Computed values

r2SCAN ΔSCF on r2SCAN+rVV10 geometries run on silanol-terminated SiO₂ (α-cristobalite, (101) face) with 4.9 single ≡Si–OH sites per nm², Cl atom (in Cl3HfOZn; bonded to Hf; one of 3 alike) of the adsorbed product of the step Zn-O-H* + HfCl4 → Zn-O-HfCl3* + HCl (earlier: ZnMe2 binds at O-H and loses Me as CH4, then H2O replaces the grafted group's Me with OH, releasing CH4), adsorbed at an areal density of 0.61/nm² (remark: its lab check passed, but had no case like this; the product may have lower forms) finished: Cl 2p3/2 BE (vs. E_vac of the adsorbate-free surface, one-point calibration to experiment) = 205.07 eV
LAK with a full core hole on r2SCAN geometries run on a-InGaZnO₄ (low density, 5.53 g/cc), O atom (neighbours Zn at 1.86 Å (which has 3 O), In at 2.03 Å (4 O), In at 2.19 Å (6 O); 2.82 Å from the defect) at an O vacancy (charge +2; the missing O was bonded to 2 In and 1 Ga; nearest metals In at 2.4 Å, In at 2.5 Å, Ga at 2.9 Å, Ga at 3.0 Å and Zn at 3.1 Å) (remark: such values missed their lab check; a learned potential made the glass) finished: O K-edge XANES onset shift (same atom, with defect minus without) = -1.27 eV, shift of the intensity-weighted mean energy of the O K-edge absorption vs. the same atom with the defect absent = -0.02 eV
DFT (r2SCAN) run on polar orthorhombic (Pca21) HfO2, (011) film at 0% biaxial strain, single domain, axis 1 the long one and 3 along the polarization as counted from fluorite (remark: not checked against measurements) finished: elastic tensor component C11 = 392 GPa, elastic tensor component C22 = 419 GPa, elastic tensor component C33 = 411 GPa, elastic tensor component C23 = 134 GPa, elastic tensor component C13 = 112 GPa, elastic tensor component C12 = 149 GPa